## Ag3BrI2 (Imm2)
r2SCAN results
electron effective mass m*: 0.21 m₀

## Ta₂Nb₂VN₅ (P-6m2, hexagonal), (0001) plane strained biaxially by +3%
PBEsol results
N(E) within ~0.2 eV of E_F: 0.143 states/eV per atom
strain-induced change in total energy: 41.90 meV atom⁻¹
average in-plane normal stress (+ tensile, − compressive): 20.89 GPa

## Ag₂CoSnS₄ (I-4, tetragonal), (001) plane strained biaxially by +1%
r2SCAN results
net spin moment: 0.00 Bohr magnetons per atom

## K₂MnFCl₄ (P4/mmm, tetragonal)
SevenNet-0 (machine-learned potential) results
V/N: 26.4 A^3/atom

## C6H5I2N (P212121), +2% biaxial strain in the (010) plane
HSE06+D3(BJ) results
remark: doubtful
electron effective mass m*: 1.90 m₀

## Co₅AlCu (I4mm, tetragonal), (001) plane strained biaxially by +1.6%
PBEsol results
net spin moment: 0.93 Bohr magnetons per atom

## Mg₂Ta₂O₇ (Fd-3m, cubic)
HSE06 results
formation enthalpy: -2.79 eV/atom

## PbZn3Se3Te (Imm2)
PBEsol results
formation enthalpy: -0.42 eV/atom